Simulation summary

Formula; Case; Theory; Remark; Thermodynamic charge-state transition energy (+1/-1) measured from the valence band top of amorphous In₂O₃ [eV]; E_CBM(a-In₂O₃) − ε(+1/-1) [eV]; Thermodynamic charge-state transition energy (+1/-1) measured from the valence band top of amorphous HfO₂ [eV]; E_CBM(a-HfO₂) − ε(+1/-1) [eV]
interstitial H atom in the vicinity of the a-HfO₂/a-In₂O₃ interface; 0.9 Å into the amorphous HfO2 from interface 2, bonded to 1 O at charge +1, bonded to 2 In at charge -1; hybrid DFT (HSE06); "one site in one model; one charge is only metastable; not converged with the cell's size; this method missed its lab check"; 3.92; -1.88; 3.93; 1.63